Computed values

Calculations on Li on Al's site next to O on N's site in wurtzite AlN in P63mc (charge +1, spin 1, about Cs symmetry, nucleus: N with 3 Al at 1.86 Å and 1 Li at 1.98 Å, 3.28 Å from the atom with the most spin) with DD-PBE0 on HSE06 geometries yield an a_iso(¹⁴N) of 5.05 MHz, a ¹⁴N dipolar HFCC A_dip (A∥ = A_iso + 2A_dip) of 2.95 MHz, a ¹⁴N nuclear quadrupole coupling constant of 0.66 MHz and a spin-up minus spin-down electron count in the atom's Voronoi cell of 0.137 electrons.